Calculations on B2 AlPt in Pm-3m (no spin) with DFT-r2SCAN yield a formation energy of -1.0 eV/atom. In experiments on AlPt (P213), the formation enthalpy is -47.95 kcal/mol (298 K).
With DFT-PBE, we obtain for LaCa12 in I4/m a formation energy of 0.0 eV/atom.
With r2SCAN+rVV10, we obtain for Ca2Cl3 in P63mc a formation energy of -2.5 eV/atom.
With DFT-r2SCAN, we obtain for Os2YP2 in I4/mmm a formation energy of -0.8 eV/atom.
With DFT-PBE, we obtain for Li2HF3 in P-6m2 a formation energy of -2.5 eV/atom.
Calculations on RuPSe in P21/c with DFT-PBEsol yield a formation energy of -0.5 eV/atom.
Calculations on CoCsO2 in F-43m with r2SCAN+U yield a formation energy of -1.3 eV/atom.
With DFT-r2SCAN, we obtain for TaScMg2O6 in R3 a formation energy of -3.3 eV/atom.
Calculations on Be2AgBSe4 in I-42m with HSEsol yield a formation energy of -0.5 eV/atom.
With DFT-PBE, we obtain for VAl3O6 in R32 a formation energy of -2.8 eV/atom.
With DFT-r2SCAN, we obtain for NiLaCaO4 in I4mm a formation energy of -2.7 eV/atom.
Calculations on Fe2Ba3PoO5 in P4/mmm with DFT-r2SCAN yield a formation energy of -2.2 eV/atom.
Calculations on CsBrF6 in R-3 with r2SCAN+rVV10 yield a formation energy of -1.6 eV/atom.
Calculations on Ga2CuSe3Br in Cm with r2SCAN+rVV10 yield a formation energy of -0.7 eV/atom.
With DFT-r2SCAN, we obtain for Bi2LiNaO4 in C2 a formation energy of -1.5 eV/atom.
Calculations on WMg3N4 in I-42m with DFT-r2SCAN yield a formation energy of -1.0 eV/atom.